{"compound": "amorphous LaAlO3", "system": "reaction La-O + NH3 → La-NH2 + H-O of one molecule with one La-O bond, at one 2.33 Å bond picked as typical, with the attacked La bonded to 7 O, and the leaving O to 1 Al and 2 La at angles of 98° and 131° to the bond, in the product", "method": "r²SCAN+rVV10", "remark": "a learned potential made the glass; other bonds change too", "r(La_attacked–O_leaving) [Å]": 3.47, "La–N distance (attacked atom to the molecule's N) [Å]": 2.61, "interatomic distance between the reacting molecule's N and the migrating H [Å]": 2.57, "distance d(O–H) between the leaving and transferred atoms [Å]": 0.98}